Computed values

We ran DFT-HSE06 on a Si vacancy near the interface of nitrided SiO2 on Si(110) (2.7 Å into the Si from interface 1, at a site bonded to 4 Si) (remark: one site in one model; one charge is only metastable; a nearby site is lower; a lower state of another sort isn't counted; the defect moves or rebonds away from this site; includes a wider rearrangement of the stack; its rebonding leaves an atom further out short of a bond; this method missed its lab check) and found that its E(0/-2) − EV, with EV of Si is 1.23 eV, its energy from the 0/-2 defect level up to the conduction band minimum of silicon is -0.10 eV, its 0/-2 trap level above the valence band edge of amorphous SiO2 is 4.71 eV and its EC − Et (0/-2, a-SiO2) is 2.77 eV.